Formula & Case & Theory & Remark & Isotropic component of the boron-11 hyperfine interaction [MHz] & ¹¹B anisotropic hyperfine constant b (A∥ = a + 2b) [MHz] & Boron-11 quadrupole coupling constant (QCC) [MHz] & Spin density integrated over the atom's Voronoi cell [electrons] \\
\hline
c-boron nitride & defect pair of a N monovacancy and substitutional O on the N site ($\mathrm{V_{N}}$–$\mathrm{O_{N}}$), charge +1, spin 1/2, about Cs symmetry, nucleus: B with 4 N at 1.55 to 1.57 Å, 2.61 Å from the atom with the most spin, mean of 2 alike & PBEsol on HSE06 geometries & this charge is never the stable one & 5.46 & 0.65 & -0.13 & 0.004 \\